When AgPdO$_{2}$ (001) in No. 10 (8.4 Å film) is calculated with PBEsol, the surface energy is 1.0 J/m2.
When CuPtLa$_{2}$Mg$_{4}$ in No. 38 is calculated with optB86b-vdW (remark: doubtful: it includes the strain energy of another functional's geometry), the formation energy is -0.4 eV/atom.
We ran PET-OMat-S (machine-learned potential) on GaRhZrMg in No. 216 and found that its volume is 17 Å³/atom.
When Pt$_{5}$Cr in No. 65 is calculated with HSE06, the density of states within about 0.2 eV of the Fermi level is 0.598 states/eV per atom, the spin polarisation near the Fermi level is 34.30 % and the largest spin moment on one atom is 3.365 μB.